## SnZn2Co3 (P-3m1, trigonal)
RPA@r²SCAN results
remark: doubtful: it includes the strain energy of another functional's geometry
formation energy from the elements: 0.01 eV per atom

## Hf4Se5S3 (Pm), Pm order with 54% unlike pairs
optB86b-vdW results
remark: doubtful: it includes the strain energy of another functional's geometry
formation energy from the elements: -1.49 eV per atom